Computed values

At the DFT (PBEsol) level, LaIrNi2 [No. 160] shows a C13 of 47.35 GPa, a C33 of 185.8 GPa, a C44 of 9.50 GPa and a VRH Poisson's ratio of 0.349. At the DFT (r2SCAN) level, Co2Ag3Cu [No. 156] shows a C13 of 75.26 GPa, a C33 of 204.7 GPa, a C44 of 29.35 GPa, a largest atomic spin magnetic moment of 2.084 μ_B, a VRH Poisson's ratio of 0.352 and a longitudinal acoustic velocity (polycrystalline average) of 4.432 km/s. According to DFT (PBEsol), Fe5Ge [No. 164] has a C13 of 108.2 GPa, a C33 of 384.3 GPa, a C44 of 66.23 GPa, a largest atomic spin magnetic moment of 2.413 μ_B, a VRH Poisson's ratio of 0.332 and a longitudinal acoustic velocity (polycrystalline average) of 5.920 km/s. According to DFT (PBEsol), GeHfO3 [R3m] has a C13 of 83.00 GPa, a C33 of 124.8 GPa, a C44 of 40.92 GPa, a VRH Poisson's ratio of 0.335, a longitudinal acoustic velocity (polycrystalline average) of 5.119 km/s and a polycrystalline transverse sound velocity of 2.548 km/s. At the DFT (PBEsol) level, ScMnSi [No. 129] shows a C13 of 79.46 GPa, a C33 of 212.3 GPa, a C44 of 68.65 GPa, a largest atomic spin magnetic moment of 1.925 μ_B, a VRH Poisson's ratio of 0.283 and a longitudinal acoustic velocity (polycrystalline average) of 6.645 km/s. At the DFT (PBEsol) level, Sc3In2Al3N8 [No. 160] shows a C13 of 97.26 GPa, a C33 of 463.4 GPa, a C44 of 126.8 GPa and a VRH Poisson's ratio of 0.241. At the DFT (PBEsol) level, LaPdMnGe2 [No. 119] shows a C13 of 83.81 GPa, a C33 of 158.1 GPa, a C44 of 59.46 GPa, a largest atomic spin magnetic moment of 3.361 μ_B, a VRH Poisson's ratio of 0.293 and a longitudinal acoustic velocity (polycrystalline average) of 4.712 km/s. According to DFT (r2SCAN), Mn2ZnAl [No. 123] has a C13 of 72.73 GPa, a C33 of 120.6 GPa, a C44 of 103.8 GPa, a largest atomic spin magnetic moment of 3.260 μ_B, a VRH Poisson's ratio of 0.220 and a longitudinal acoustic velocity (polycrystalline average) of 5.472 km/s. At the DFT (PBEsol) level, Rh3NiGa2 [P-3m1] shows a C13 of 139.3 GPa, a C33 of 362.3 GPa, a C44 of 67.71 GPa, a largest atomic spin magnetic moment of 0.469 μ_B, a VRH Poisson's ratio of 0.353 and a longitudinal acoustic velocity (polycrystalline average) of 5.415 km/s. According to DFT (PBEsol), Fe4Ni [No. 166] (remark: doubtful) has a C13 of 63.88 GPa, a C33 of 474.4 GPa, a C44 of 119.9 GPa, a largest atomic spin magnetic moment of 1.493 μ_B, a VRH Poisson's ratio of 0.219 and a longitudinal acoustic velocity (polycrystalline average) of 6.624 km/s. According to DFT (r2SCAN), Ti4TaFe5 [No. 123] (remark: doubtful) has a C13 of 22.17 GPa, a C33 of 255.8 GPa, a C44 of 84.34 GPa, a largest atomic spin magnetic moment of 1.199 μ_B, a VRH Poisson's ratio of -0.124 and a longitudinal acoustic velocity (polycrystalline average) of 4.198 km/s. According to DFT (PBEsol), KRuTeO6 [No. 149] (remark: not the ground state) has a C13 of 19.33 GPa, a C33 of 42.53 GPa, a C44 of 13.91 GPa, a largest atomic spin magnetic moment of 1.448 μ_B, a VRH Poisson's ratio of 0.299 and a longitudinal acoustic velocity (polycrystalline average) of 4.489 km/s. According to DFT (PBEsol), Ru5Co7 [P3m1] has a C13 of 149.7 GPa, a C33 of 489.9 GPa, a C44 of 120.0 GPa, a largest atomic spin magnetic moment of 1.681 μ_B and a VRH Poisson's ratio of 0.281. At the DFT (PBEsol) level, Mg2PbS3 [P-3m1] shows a C13 of 48.63 GPa, a C33 of 130.6 GPa, a C44 of 49.17 GPa, a VRH Poisson's ratio of 0.259, a longitudinal acoustic velocity (polycrystalline average) of 5.091 km/s and a polycrystalline transverse sound velocity of 2.904 km/s. At the DFT (r2SCAN) level, Sc3CoZn2 [No. 123] shows a C13 of 65.65 GPa, a C33 of 121.6 GPa, a C44 of 72.12 GPa, a largest atomic spin magnetic moment of 1.376 μ_B, a VRH Poisson's ratio of 0.239 and a longitudinal acoustic velocity (polycrystalline average) of 5.580 km/s. At the DFT (r2SCAN) level, CoPt5Cu4 [P4/mmm] shows a C13 of 180.5 GPa, a C33 of 245.9 GPa, a C44 of 100.1 GPa, a largest atomic spin magnetic moment of 2.233 μ_B, a VRH Poisson's ratio of 0.344 and a longitudinal acoustic velocity (polycrystalline average) of 4.442 km/s. According to DFT (PBEsol), Mn4CoTe6 [No. 148] has a C13 of 30.43 GPa, a C33 of 76.07 GPa, a C44 of 45.78 GPa, a Γ-point frequency of the computational cell's topmost phonon branch of 227.1 cm-1, a largest atomic spin magnetic moment of 3.184 μ_B and a mixing energy relative to Co5Te6 and Mn5Te6 in the R-3 structure of 15.79 meV atom⁻¹. According to DFT (LDA), GaAlSeS [P3m1] has a C13 of 13.01 GPa, a C33 of 30.14 GPa, a C44 of 8.51 GPa and a VRH Poisson's ratio of 0.259. At the DFT (PBEsol) level, Fe2CoPd3 [No. 123] shows a C13 of 152.4 GPa, a C33 of 296.2 GPa, a C44 of 118.3 GPa, a largest atomic spin magnetic moment of 2.936 μ_B, a VRH Poisson's ratio of 0.298 and a longitudinal acoustic velocity (polycrystalline average) of 5.592 km/s. At the DFT (r2SCAN) level, Zr2Ti4CrN7 [No. 139] (remark: not the ground state) shows a C13 of 114.2 GPa, a C33 of 538.0 GPa, a C44 of 146.1 GPa, a largest atomic spin magnetic moment of 2.564 μ_B and a VRH Poisson's ratio of 0.225. According to DFT (PBEsol), Pt5Ni3 [No. 123] has a C13 of 209.3 GPa, a C33 of 312.2 GPa, a C44 of 128.2 GPa, a largest atomic spin magnetic moment of 0.779 μ_B and a VRH Poisson's ratio of 0.330. According to DFT (PBEsol), TaRhCoZn [No. 119] has a C13 of 208.9 GPa, a C33 of 311.2 GPa, a C44 of 123.1 GPa, a VRH Poisson's ratio of 0.334, a longitudinal acoustic velocity (polycrystalline average) of 5.272 km/s and a polycrystalline transverse sound velocity of 2.630 km/s. At the DFT (PBEsol) level, TiPtO4 [No. 109] shows a C13 of 204.8 GPa, a C33 of 411.2 GPa, a C44 of 96.51 GPa, a VRH Poisson's ratio of 0.350, a longitudinal acoustic velocity (polycrystalline average) of 6.629 km/s and a polycrystalline transverse sound velocity of 3.180 km/s. At the DFT (PBEsol) level, SnNi2S3 [No. 164] shows a C13 of 49.37 GPa, a C33 of 85.26 GPa, a C44 of 36.78 GPa, a Γ-point frequency of the computational cell's topmost phonon branch of 339.6 cm-1, a VRH Poisson's ratio of 0.310 and a longitudinal acoustic velocity (polycrystalline average) of 4.447 km/s.